Simulation summary

Q: What does HSE06 give for SnGe3Te4 (No. 47)?
A: The calculated band gap is 0.00 eV.

Q: What does GLLB-SC give for cubic CsPbCl3 (No. 221) (+3% uniaxial strain along [110])?
A: The calculated band gap is 3.51 eV.

Task: estimate the HSE06 result for a two-dimensional crystal of SnMoS4 (+1.6% biaxial strain in its plane).
Answer: calculated band gap 0.30 eV

Task: estimate the TPSS result for CaRhAs (No. 131).
Answer: calculated band gap 0.00 eV

Task: estimate the r2SCAN+D3(BJ) result for W2ReS6 (No. 187).
Answer: calculated band gap 0.00 eV

Q: What does r²SCAN give for Au3Mg (No. 139) (+2% uniaxial strain along [001])?
A: The calculated band gap is 0.00 eV.

Task: estimate the PBEsol result for AgCo4Ni3 (No. 12).
Answer: calculated band gap 0.00 eV

Task: estimate the M06-SX result for MoS3 (No. 113).
Answer: calculated band gap 0.00 eV

Q: What does M06-SX give for PbSe (No. 186)?
A: The calculated band gap is 0.40 eV.
In experiments on PbSe (Fm-3m), the band gap is 0.28 eV (300 K, direct).

Q: What does HSE06+D3 give for C6H4F8N2O6 (No. 2) (-1.5% uniaxial strain along [100])?
A: The calculated band gap is 6.37 eV.

Task: estimate the RS-DDH result for Mg2ZrPbO6 (No. 146) (+1% biaxial strain in the (0001) plane).
Answer: calculated band gap 4.26 eV

Task: estimate the evGW0@r2SCAN result for Li4SiGeS6 (No. 1).
Answer: calculated band gap 4.88 eV